Computed values

ωB97M-V//ωB97X-D3(BJ) predicts that gaseous Se(NMe2)(OH) (name: (dimethylamido)(hydroxo)selenium) has a contribution of selenium 4p atomic orbitals to the molecular orbital that loses an electron on vertical ionization of 87 %, a contribution of oxygen 2p atomic orbitals to the molecular orbital that loses an electron on vertical ionization of 6 % and a r<sub>rms</sub> (ionized orbital, vertical ionization) of 1.5 angstrom.